Simulation summary

compound & space group & system & functional & result \\
\hline
Mn$_{2}$AlB$_{2}$ MAB phase & - & uniaxial [100] strain of -2% & r2SCAN+rVV10 & total magnetic moment per atom 0.2 μB/atom \\
SrTi$_{2}$Pt$_{2}$ & I4/mmm & - & GGA-PBEsol & incompressibility 114 GPa \\